[MVS] C2H12In2N2 (No. 14): calculated minimum direct band gap = 4.684 eV
[HSE06] Cs2NaNF6 (No. 225), under 9 GPa: calculated minimum direct band gap = 4.403 eV, hole effective mass (harmonic mean over directions) = 6.062 m₀
[PBEsol+D3] NOIF4 (No. 108), under 1 GPa: calculated minimum direct band gap = 0.757 eV
[evGW@r²SCAN] Mg2LaNbO6 (No. 12): calculated minimum direct band gap = 5.371 eV
[LC-ωPBE] Sc2Al3BN6 (No. 146), ε_biax = +3% in the (0001) plane: calculated minimum direct band gap = 9.707 eV
[HSE06] B2Al2NP3 (No. 156), uniaxially strained by +0.5% along [11-20]: calculated minimum direct band gap = 0.472 eV
[PBEsol] SrCaZn4Al4N8 (No. 1): calculated minimum direct band gap = 1.939 eV
[PBEsol] Ca2TiO4 (No. 91), uniaxially strained by +1.5% along [001], zero transverse strain: calculated minimum direct band gap = 3.194 eV
[HSE12] Hg3MgS4 (No. 38): calculated minimum direct band gap = 1.461 eV
[vdW-DF-cx] pyrite-type GeN2: calculated minimum direct band gap = 2.745 eV
[r2SCAN] MgV2O6 (No. 162): calculated minimum direct band gap = 1.960 eV
[HSE06+D3(BJ)] In2Ga2Te3Se3 (No. 8): calculated minimum direct band gap = 1.037 eV
[HSE06] SrSnS2 (No. 26): calculated minimum direct band gap = 0.402 eV, hole effective mass (harmonic mean over directions) = 0.095 m₀
[LDA] C20H16Br2 (No. 2), ε_biax = -1.6% in the (001) plane: calculated minimum direct band gap = 3.343 eV
[HSE06] GaAl3BN5 (No. 160): calculated minimum direct band gap = 4.615 eV
[DD-r²SCANH] HgInBr4 (No. 2): calculated minimum direct band gap = 4.208 eV